Simulation summary

| Compound | Space group | Method | Remark | ΔE_mix vs. P-3m1 V₂W and P-3m1 Nb₂W [meV per atom] |
|---|---|---|---|---|
| trigonal NbV₃W₂ | P3m1 | DFT (LDA) | doubtful: it includes the strain energy of another functional's geometry | 30.64 |